{"formula": "SnGeSi2O8", "sg": "P-4", "case": "neutral O vacancy (next to 1 Si), 24-atom cell, from the pure elements", "xc": "HSE06", "formation enthalpy [eV]": 3.41}
{"formula": "MgNi4Al8", "sg": "C2/m", "case": "neutral Ni-on-Al antisite (14-fold site), 26-atom cell, from the pure elements", "xc": "r²SCAN", "formation enthalpy [eV]": 0.18}
{"formula": "Zr2O2TeS", "sg": "Imma", "xc": "r2SCAN+D3(BJ)", "cell volume per atom [Å^3/atom]": 18.4}
{"formula": "Rb2CaZn2Se2S2", "sg": "Cm", "xc": "SevenNet-0 (machine-learned potential)", "bulk modulus [GPa]": 24}
{"formula": "U3RuRh2Sn3", "sg": "P-6", "xc": "LDA", "net magnetization [μ_B/atom]": 0.60}
{"formula": "SnSi3", "sg": "P-4m2", "case": "Bi substituting for Sn (site 2 of 2), 1 in 6", "xc": "PET-OMat-S (machine-learned potential)", "ΔE_sub [eV]": 1.02}
{"formula": "(010)-oriented RuBiAs surface", "sg": "P2_1/c", "case": "9.7 Å thick", "xc": "vdW-DF2", "DOS near E_F (about ±0.2 eV) [states/eV per atom]": 0.501}
{"formula": "(010)-oriented NiWO4 surface", "sg": "P2_1/c", "case": "7.0 Å thick", "xc": "r²SCAN", "mean nearest-neighbour (NN) spacing [Å]": 1.863, "slab thickness d between the centres of the outermost atoms [Å]": 6.810, "minimum nearest-neighbour distance [Å]": 1.774}
{"formula": "GeCu2O4", "sg": "C2/c", "case": "Cr_{Ge} defect, sublattice concentration 1/4", "xc": "MS2", "total spin moment m_s of the cell [Bohr magnetons]": 2, "maximum local spin moment [Bohr magnetons]": 1.685}
{"formula": "CsHO", "sg": "Cmc21", "xc": "r²SCAN", "VRH shear modulus G [GPa]": 10.94, "Hill-averaged Young's modulus [GPa]": 28.08, "Poisson's ratio (Hill)": 0.283, "longitudinal acoustic velocity (polycrystalline average) [km s⁻¹]": 2.844, "polycrystalline shear wave velocity [km s⁻¹]": 1.564, "θ_D from elastic constants [K]": 196.1}
{"formula": "ferruccite (NaBF4)", "xc": "GGA-PBEsol", "calculated minimum direct band gap [eV]": 8.233}
{"formula": "V3Mo3Si2", "sg": "R32", "case": "Sb_{Si} defect, sublattice concentration 1/8", "xc": "PET-MAD-S 1.6 (machine-learned potential)", "ΔE_sub [eV]": 1.40}
{"formula": "(001)-oriented ordered Sc0.8Ga0.2N surface", "sg": "Immm", "case": "7.8 Å thick", "xc": "optPBE-vdW", "calculated minimum direct band gap [eV]": 0.364}
{"formula": "FePd3Au", "sg": "C2/c", "case": "(001) surface, 4.5 Å film", "xc": "HSE06", "DOS near E_F (about ±0.2 eV) [states/eV per atom]": 0.154, "spin polarisation in the vicinity of the Fermi level [%]": -2.03, "maximum local spin moment [Bohr magnetons]": 3.645}
{"formula": "Y3Ag3Ga8", "sg": "C2/m", "case": "Ti_{Y} defect (17-fold site), sublattice concentration 1/6", "xc": "HSE06", "remark": "doubtful: it includes the strain energy of another functional's geometry", "ΔE_sub [eV]": 2.00}
{"formula": "NbW3Se7Te", "sg": "P3m1", "case": "neutral Se vacancy (site 4 of 7), 48-atom cell, from the pure elements", "xc": "PET-OMAD-S (machine-learned potential)", "remark": "doubtful: it includes the strain energy of another functional's geometry", "formation enthalpy [eV]": 2.75}
{"formula": "RuI3", "sg": "P6_3/mcm", "xc": "rVV10", "DOS near E_F (about ±0.4 eV) [states/eV per atom]": 0.937}
{"formula": "GaAl3PAs3", "sg": "P3m1", "case": "Ge substituting for P, 1 in 4", "xc": "LDA", "remark": "doubtful: it includes the strain energy of another functional's geometry", "ΔE_sub [eV]": 2.06}
{"formula": "Ba2UCoO6", "sg": "Fm-3m", "case": "Ag_{Co} defect, sublattice concentration 1/4", "xc": "PBEsol+U", "remark": "doubtful", "DOS near E_F (about ±0.4 eV) [states/eV per atom]": 0.119, "spin polarisation in the vicinity of the Fermi level [%]": -3.97}
{"formula": "La2CrO6", "sg": "C2/c", "case": "(001) surface, 12.0 Å film", "xc": "GGA-PBEsol", "specific surface energy [J m⁻²]": 0.65}
{"formula": "(110)-oriented MnNi2Zn surface", "sg": "Fm-3m", "case": "6.0 Å thick", "xc": "HISS", "DOS near E_F (about ±0.2 eV) [states/eV per atom]": 0.259, "maximum local spin moment [Bohr magnetons]": 4.319}
{"formula": "ScAlAs2S8", "sg": "P-4", "xc": "r2SCAN+D3(BJ)-ATM", "cell volume per atom [Å^3/atom]": 24.8}
{"formula": "MgAs2O6", "sg": "P-31m", "xc": "SevenNet-l3i5 (machine-learned potential)", "bulk modulus [GPa]": 133}
{"formula": "ordered In0.375Ga0.25Al0.375As", "sg": "P222", "case": "Sn_{In} defect (site 2 of 3), sublattice concentration 1/6", "xc": "vdW-DF3-opt2", "remark": "doubtful: it includes the strain energy of another functional's geometry", "ΔE_sub [eV]": 0.82}
{"formula": "ordered Ga0.8Al0.2As0.2Sb0.8", "sg": "R3m", "case": "Cd_{Al} defect, sublattice concentration 1/4", "xc": "HSE06", "DOS near E_F (about ±0.4 eV) [states/eV per atom]": 0.118}
{"formula": "(0001)-oriented Ti6Al2O surface", "sg": "P-3m1", "case": "18.5 Å thick", "xc": "vdW-DF-C09", "remark": "doubtful: it includes the strain energy of another functional's geometry", "specific surface energy [J m⁻²]": 2.66}
{"formula": "(001)-oriented HfCoGe surface", "sg": "Pnma", "case": "7.1 Å thick", "xc": "HISS", "work function Φ [eV]": 3.91}
{"formula": "Ba2FeNbO6", "sg": "Fm-3m", "case": "V_{Nb} (q = 0) defect, 40-atom supercell, elemental reference states", "xc": "LAK", "remark": "not the ground state; doubtful: it includes the strain energy of another functional's geometry", "formation enthalpy [eV]": 12.28}
{"formula": "Nb4AuAlC2", "sg": "P-6m2", "xc": "r²SCAN", "DOS near E_F (about ±0.2 eV) [states/eV per atom]": 0.364}
{"formula": "CaMg2S3", "sg": "P-3m1", "xc": "N12", "electron effective mass m* [mₑ]": 0.49}
{"formula": "Ga4Al3Sb7", "sg": "P1", "case": "Si_{Al} defect (site 1 of 2), sublattice concentration 1/6", "xc": "r²SCAN", "remark": "doubtful", "ΔE_sub [eV]": 1.72}
{"formula": "Ce4Rh12Si", "sg": "Im-3m", "case": "neutral Rh-on-Ce antisite, 34-atom cell", "xc": "GGA-PBEsol", "DOS near E_F (about ±0.4 eV) [states/eV per atom]": 1.089}